First-principles data

YNiPb (Pnma) was studied in r2SCAN, from the optical spectrum, where its plasma frequency ωp of the free electrons equals 3.55 eV. Within a calculation of effective masses (r2SCAN on HSE06's structure, without spin-orbit coupling), zinc-blende ZnSe (F-43m) is found to have a smallest principal effective mass of holes of 0.67 mₑ, a maximum eigenvalue of the hole effective-mass tensor of 0.67 mₑ, a vertical energy spacing from the valence band edge to the next band below of 0.00 eV, a smallest splitting between the lowest and next conduction bands near the conduction band minimum of 4.39 eV, a smallest energy separation to the next band among states near the valence band maximum of 0.00 eV and a r2SCAN mean effective mass m* of the heavier carrier type of 0.67 mₑ. In the lab, it shows a hole mass of 0.6 m_e (density-of-states). BaAlPbH (P3m1) was studied in HSE06, where its calculated E_gap equals 0.82 eV. Within HSE06, Ba2TiPoO6 (Fm-3m) is found to have a magnetization M of 0.00 μ_B/atom.